Calculated properties

With DFT-r2SCAN, we obtain for Mg2AlTaN4 (space group P2/c) a magnetic moment per atom of 0.00 Bohr magnetons per atom. With r2SCAN+rVV10, we obtain for CaTh2Br6 (space group C2/m) a magnetic moment per atom of 0.00 Bohr magnetons per atom. Calculations on NbVOBr5 (space group P1) with r2SCAN+rVV10 yield a magnetic moment per atom of 0.38 Bohr magnetons per atom. Calculations on TmZrPd4Sn2 (space group R-3m) with DFT-PBE (remark: 4f moments left out) yield a magnetic moment per atom of 0.00 Bohr magnetons per atom. Calculations on tin tetrachloride (space group P21/c) with r2SCAN+rVV10 yield a magnetic moment per atom of 0.00 Bohr magnetons per atom. With DFT-r2SCAN, we obtain for Zr2Fe3Si4 (space group Cmce) a magnetic moment per atom of 0.24 Bohr magnetons per atom. Calculations on Ba2Eu2Hf3O10 (space group I4/mmm) with DFT-PBE yield a magnetic moment per atom of 0.82 Bohr magnetons per atom. With DFT-r2SCAN, we obtain for BaHgPb (space group P-6m2) a magnetic moment per atom of 0.00 Bohr magnetons per atom. Calculations on CuZnMnO4 (space group Imma) with r2SCAN+U yield a magnetic moment per atom of 0.29 Bohr magnetons per atom. With DFT-r2SCAN, we obtain for PtSiSb (space group P213) a magnetic moment per atom of 0.00 Bohr magnetons per atom. Calculations on CdMn2O4 (space group I41/a) with DFT-r2SCAN yield a magnetic moment per atom of 0.00 Bohr magnetons per atom. With DFT-r2SCAN, we obtain for BeMoN2 (space group P63/mmc) a magnetic moment per atom of 0.00 Bohr magnetons per atom.